| Crystal | Case | Theory | Remark | Result |
|---|---|---|---|---|
| B1 magnesium oxide | H at an interstitial site paired with a Li-for-Mg substitution, charge -1, spin 1/2, about C3v symmetry, nucleus: O with 1 H at 1.90 Å and 5 Mg at 1.98 to 2.14 Å, 1.9 Å from the atom with the most spin, mean of 3 alike | DD-PBE0 on HSE06 geometries | this charge is never the stable one | a_iso(¹⁷O) -111 MHz; anisotropic part b of the ¹⁷O hyperfine interaction (A∥ = a_iso + 2b) -21.4 MHz; ¹⁷O quadrupole coupling constant 0.63 MHz; atomic spin population (Voronoi partitioning) 0.126 electrons |
| single antimony adatom at a close-packed step of Ag(100) | - | r²SCAN+rVV10 | - | E_step − E_terrace (adatom at the lower step edge) -0.203 eV |
| rutile (titanium dioxide) | Zn-for-Ti substitution, net spin 0 μB at charge 0 and 1 μB at charge -1, in a metastable form at charge -1 | HISS | one charge is never the lowest (negative U); the carrier changes its orbital on the way; depends on the cell's size; such barriers missed their lab check, and real ones can be far lower | Marcus barrier for electron capture in charge state 0 0.01 eV |
| reaction Mo((CH3)3CN)2(N(CH3)2)2* → Mo((CH3)3CN)2(N(CH3)2)* + N(CH3)2* on Si-terminated tetragonal MoSi2(112) precovered with 4.8 H per nm² | 1.65 nm² cell | harmonic transition-state theory on RPBE//rev-vdW-DF2 | may be too fast, as any rise to the separated fragments isn't counted | log10 of the reactive sticking coefficient at 300 °C, neglecting site blocking by the layer -16.9 |